Simulation summary

Calculations on tetragonal Cs2NiH5 (cesium nickel hydride) (space group P4/mmm) with r2SCAN+rVV10 yield an energy of formation of -0.21 eV/atom.
With HISS, we obtain for orthorhombic SiH3BrClF (space group Pnma) (remark: doubtful) a hole mass (harmonic mean over directions) of 3.505 m_e.